r²SCAN+rVV10 run on monoclinic (H₃O)UVO₆ (P2₁/c, No. 14) finished: calculated E_g = 2.4 eV